Computed values

formula  symmetry  case  method  result
yttrium orthovanadate (YVO<sub>4</sub>)  I4<sub>1</sub>/amd, No. 141  neutral antisite vanadium on the Y sublattice, 36-atom simulation cell, with respect to the elemental phases  DFT-PBEsol  formation enthalpy 6.11 eV
MgZn<sub>3</sub>Ge<sub>2</sub>Si<sub>2</sub>N<sub>8</sub>  P1, No. 1  -  DFT-PBEsol  enthalpy of mixing ΔH<sub>mix</sub> from the P21 end members Zn<sub>2</sub>GeSiN<sub>4</sub> and Mg<sub>2</sub>GeSiN<sub>4</sub> -1.940 meV per atom
fluorite-type PtSn<sub>2</sub>  -  Bi incorporated on the Sn sublattice (BiSn), site fraction 1/16  DFT-PBE  N(E) within ~0.4 eV of E<sub>F</sub> 0.406 states/eV per atom
Al<sub>4</sub>P<sub>3</sub>As(010)  Cm, No. 8  7.9 Å thin film  HSE06@PBE  ionization potential (IP) 6.09 eV